an α-In2Se3-type monolayer of Al2Se3 at the transition state of uniform reversal with its dipole opposite to the polar form's, the polar form is taken with its fourfold metal below and sixfold above, in an applied vertical field D/ε0, positive upward, atoms held fixed
functional: LDA
remark: not checked against measurements
energy relative to its polar form at 2 V/nm: 27.35 meV per 5-atom cell